Simulation summary

Within PBEsol+D3(BJ), the (100) surface of ε-Cu3Sn in Pmmn (8.5 Å film) is found to have a D(E) averaged from about 0.2 eV below to about 0.2 eV above EF of 0.314 states/eV per atom.
Within PET-OMat-S (machine-learned potential), HfZrV2H8 in R-3m is found to have a formation enthalpy of -0.34 eV per atom.